Computed values

## the aqueous cleavage of the Si-N bond of Si(OH)2-NH in the ring Si(OH)2NH(SiH2NH)3 (a cluster model of silicon nitride) by water (helped by H3PO4), 3 further explicit waters, etchant at 1 mol/L, associative path
ωB97M-V/SMD//B3LYP-D4 results
remark: this method missed its lab check; ωB97M-V's Si-N barriers are far below those from measured etch rates
gas-phase electronic term ΔE‡_gas of the Gibbs energy of activation at 25 °C: 0.8 kJ/mol
ΔΔG‡_solv (continuum model, 25 °C): -20.2 kJ/mol
ZPE correction to the activation free energy at 25 °C: 13.9 kJ/mol
thermal contribution to the activation enthalpy (excluding zero-point energy) at 25 °C: -4.9 kJ/mol
-TΔS term in the Gibbs free energy barrier at 25 °C: 67.8 kJ/mol

## the aqueous cleavage of the Sc-O bond of Sc(OH)F(H2O)-OSc(OH)2(H2O) (a cluster model of Sc2O3) by HF, 3 further explicit waters, etchant at 1 mol/L, a path on which the metal first binds the new group
ωB97M-V/SMD//B3LYP-D4 results
remark: this method missed its lab check; the metal has fewer neighbors than in many solids, so may react far more easily than its film; the metal may hold too few waters; ωB97M-V's barriers on metals are below measured ones; forms with a further bridge, which can be much lower, were left out
gas-phase electronic term ΔE‡_gas of the Gibbs energy of activation at 25 °C: 29.5 kJ/mol
ΔΔG‡_solv (continuum model, 25 °C): 14.1 kJ/mol
ZPE correction to the activation free energy at 25 °C: -0.9 kJ/mol
thermal contribution to the activation enthalpy (excluding zero-point energy) at 25 °C: -1.1 kJ/mol
-TΔS term in the Gibbs free energy barrier at 25 °C: 2.0 kJ/mol

## aqueous cleavage of the Si-N bond of Si(NH2)3-N(SiH3)2 (a cluster model of silicon nitride) by NH2OH (by its O), explicit solvation by 3 further H2O, 1 mol dm⁻³ etchant, by an associative mechanism
ωB97M-V/SMD//B3LYP-D4 results
remark: this method missed its lab check; ωB97M-V's Si-N barriers are far below those from measured etch rates
gas-phase electronic term ΔE‡_gas of the Gibbs energy of activation at 25 °C: 28.1 kJ/mol
ΔΔG‡_solv (continuum model, 25 °C): -14.6 kJ/mol
ZPE correction to the activation free energy at 25 °C: 4.9 kJ/mol
thermal contribution to the activation enthalpy (excluding zero-point energy) at 25 °C: -0.3 kJ/mol
-TΔS term in the Gibbs free energy barrier at 25 °C: 53.5 kJ/mol

## aqueous cleavage of the Si-O bond of Si(OH)3-OSO2OH (a cluster model of SiO2 in sulfuric acid) by acid hydrolysis with H3O⁺, explicit solvation by 3 further H2O, 1 mol dm⁻³ etchant, by an associative mechanism
ωB97M-V/SMD//B3LYP-D4 results
remark: this method missed its lab check; probably too high, as the hydronium must stay beside the bond
gas-phase electronic term ΔE‡_gas of the Gibbs energy of activation at 25 °C: -19.7 kJ/mol
ΔΔG‡_solv (continuum model, 25 °C): -21.2 kJ/mol
ZPE correction to the activation free energy at 25 °C: 13.4 kJ/mol
thermal contribution to the activation enthalpy (excluding zero-point energy) at 25 °C: -6.9 kJ/mol
-TΔS term in the Gibbs free energy barrier at 25 °C: 67.3 kJ/mol